samarium zinc germanide Sm2Zn6Ge3 [P-62m, hexagonal]
functional: r²SCAN
G: 58.5 GPa
Young's modulus E: 144 GPa
Poisson's ratio: 0.23
ρ: 7.56 g/cm3
K: 88.0 GPa
AU: 0.00

lanthanum palladium telluride LaPd6Te2 [I4mm, tetragonal]
functional: r²SCAN
G: 23.3 GPa
Young's modulus E: 64.6 GPa
Poisson's ratio: 0.38
ρ: 9.35 g/cm3
K: 92.2 GPa
AU: 0.17

intermetallic Ba2Mg6ZnGa [R-3m, rhombohedral]
functional: r²SCAN
G: 21.8 GPa
Young's modulus E: 53.0 GPa
Poisson's ratio: 0.21
ρ: 3.22 g/cm3
K: 30.8 GPa
AU: 0.25

barium thulium iron oxide BaTmFe4O7 [P2_1, monoclinic]
functional: r2SCAN+U
G: 39.2 GPa
Young's modulus E: 106 GPa
Poisson's ratio: 0.35
ρ: 5.99 g/cm3
K: 119 GPa
AU: 0.31

Y2ScCu4Si4 [Immm]
functional: r²SCAN
G: 84.6 GPa
Young's modulus E: 205 GPa
Poisson's ratio: 0.21
ρ: 5.50 g/cm3
K: 117 GPa
AU: 0.05

intermetallic BaSrGa4 [Immm, orthorhombic]
functional: r²SCAN
G: 32.9 GPa
Young's modulus E: 79.1 GPa
Poisson's ratio: 0.20
ρ: 5.10 g/cm3
K: 43.8 GPa
AU: 0.20

Y2RuAgC [P4/mmm]
functional: r²SCAN
G: 58.9 GPa
Young's modulus E: 151 GPa
Poisson's ratio: 0.28
ρ: 6.87 g/cm3
K: 112 GPa
AU: 1.8

Hf2MnPd [P4/mmm]
functional: r²SCAN
G: 63.8 GPa
Young's modulus E: 170 GPa
Poisson's ratio: 0.33
ρ: 12.8 g/cm3
K: 170 GPa
AU: 0.22

intermetallic MnRhPdZn [F-43m, cubic]
functional: r²SCAN
G: 67.0 GPa
Young's modulus E: 177 GPa
Poisson's ratio: 0.32
ρ: 9.80 g/cm3
K: 168 GPa
AU: 1.2

lanthanum hafnium selenide LaHf4Se8 [R-3m, rhombohedral]
functional: r2SCAN+rVV10
G: 33.9 GPa
Young's modulus E: 84.0 GPa
Poisson's ratio: 0.24
ρ: 7.27 g/cm3
K: 51.6 GPa
AU: 1.2

actinium bromide AcBr3 [P6_3/m, hexagonal]
functional: r2SCAN+rVV10
G: 15.3 GPa
Young's modulus E: 39.3 GPa
Poisson's ratio: 0.28
ρ: 5.82 g/cm3
K: 28.7 GPa
AU: 0.80
expt.: density = 5.85 g/cm³ (298 K)

yttrium magnesium titanium sulfide YMg2Ti3S8 [R-3m, rhombohedral]
functional: r²SCAN
G: 29.1 GPa
Young's modulus E: 77.2 GPa
Poisson's ratio: 0.33
ρ: 3.03 g/cm3
K: 74.4 GPa
AU: 0.62